{"compound": "tetragonal yttrium manganese rhodium boride Y2MnRh5B2", "space_group": "P4/mbm", "method": "DFT (r2SCAN)", "shear modulus [GPa]": 78, "Young's modulus of elasticity [GPa]": 204}
{"compound": "rhombohedral AgFe(CO3)(SeO3)", "space_group": "R3", "method": "r2SCAN+U", "shear modulus [GPa]": 33, "Young's modulus of elasticity [GPa]": 88}
{"compound": "orthorhombic Fe4GaAl3 intermetallic", "space_group": "Cmmm", "method": "DFT (r2SCAN)", "shear modulus [GPa]": 75, "Young's modulus of elasticity [GPa]": 188}
{"compound": "TlBa2InO5", "space_group": "Ima2", "method": "DFT (r2SCAN)", "shear modulus [GPa]": 40, "Young's modulus of elasticity [GPa]": 106}